Ba2GaAsTe5 (space group Cmc21) by DFT-HSE06 -> computed direct band gap 1.46 eV, computed Eg (with SOC) 1.15 eV, computed lowest direct bandgap including spin-orbit interaction 1.20 eV
MnHfTaO6 (space group P42nm) by DFT-HSE06 -> computed direct band gap 2.79 eV, computed Eg (with SOC) 2.75 eV